With transition-state theory on r2SCAN+rVV10, we obtain for the etch step (*O)3Si(OH) + HF(g) + HF(g) → (*O)3SiF + HF(g) + H2O(g) (HF replacing OH, with a second HF as the proton's relay) on amorphous SiO2 surface with an OH density of 4.1 nm⁻² (at a site where one Si atom starts bonded to O at 1.59, O at 1.61, O at 1.64, O at 1.65 Å, 1.45 nm² cell) (remark: this method missed its lab check on barriers; one patch of a glass that a learned potential made; one site of one small amorphous model; the products lie above the transition state; the surface is metastable, as it has a lower form) a log10 of the kinetic constant in s⁻¹ for the adsorbed molecule passing over the barrier at 25 °C of -7.5, a log10 of the kinetic constant in s⁻¹ for the adsorbed molecule passing over the barrier at 250 °C of 0.9 and a log10 of the kinetic constant in s⁻¹ for the adsorbed molecule passing over the barrier at 600 °C of 5.3.
With transition-state theory on RPBE//r2SCAN+rVV10, we obtain for the reaction ZrCl4 → ZrCl3* + Cl* (dissociative adsorption) on bare β-Si3N4(0001) (1.50 nm² cell) (remark: r2SCAN+rVV10 missed its lab check on barriers; a higher saddle may lie on the way; other bonds change too) a base-10 log of the elementary-step rate constant, in s⁻¹, from the adsorbed initial state at 100 °C of -14.0, a base-10 log of the elementary-step rate constant, in s⁻¹, from the adsorbed initial state at 200 °C of -8.2, a base-10 log of the elementary-step rate constant, in s⁻¹, from the adsorbed initial state at 300 °C of -4.4 and a base-10 log of the elementary-step rate constant, in s⁻¹, from the adsorbed initial state at 400 °C of -1.7.
Calculations on the reaction Si-H* + FeCp2 → Si-Fe(C5H5)* + CpH (ligand exchange on a hydrogen-ended surface) on H-covered Si(100)-(2×1) at 1 ML (one H per dimer atom) (1.18 nm² cell) with transition-state theory on rev-vdW-DF2//r2SCAN+rVV10 (remark: not checked against measurements; a spin crossing wasn't calculated; the products lie above the transition state) yield a log10[k(100 °C)/s⁻¹], starting from the adsorbed state of -12.6, a log10[k(200 °C)/s⁻¹], starting from the adsorbed state of -7.1, a log10[k(300 °C)/s⁻¹], starting from the adsorbed state of -3.5 and a log10[k(400 °C)/s⁻¹], starting from the adsorbed state of -1.0.
With transition-state theory on r2SCAN+rVV10, we obtain for the reaction SiH2Cl* → SiH2* + Cl* (decomposition of an adsorbed fragment; the group's Cl moves to a surface Ge atom that is three or more bonds from its site, and its Si atom bonds to a surface Ge atom that is two bonds from its site) at the two atoms of one dimer (Ge-SiH2Cl and Ge-Cl) on otherwise clean Ge(001)-2×1 at ε∥ = −1.5% (2.48 nm² cell) (remark: this method missed its lab check on barriers; a state with two lone dangling bonds may have a lower, spin-polarized form; the reference surface relaxed to a lower form) a decadic logarithm of the kinetic constant for passing over the barrier, k in s⁻¹, at 300 °C of 2.4, a decadic logarithm of the kinetic constant for passing over the barrier, k in s⁻¹, at 400 °C of 3.9 and a decadic logarithm of the kinetic constant for passing over the barrier, k in s⁻¹, at 500 °C of 5.0.
With transition-state theory on RPBE//r2SCAN+rVV10, we obtain for the etch step (*Si)SiH3 + *Ge-H → *Si-*Ge + SiH4(g) (SiH4 leaving, with a neighbour's H; once the site has reacted with 2 H2) on (100)-oriented Si0.5Ge0.5 with a 2×1 surface whose dimer atoms each carry one H (at the Si that starts bonded to H at 1.48, H at 1.49, H at 1.49 and Si at 2.35 Å, whose 2.35 Å bond breaks, 1.22 nm² cell) (remark: r2SCAN+rVV10 missed its lab check on barriers; a lower path may exist; one random arrangement of the alloy) a lg(k/s⁻¹) for surmounting the energy barrier at 25 °C of -14.9, a lg(k/s⁻¹) for surmounting the energy barrier at 250 °C of -2.3 and a lg(k/s⁻¹) for surmounting the energy barrier at 600 °C of 4.4.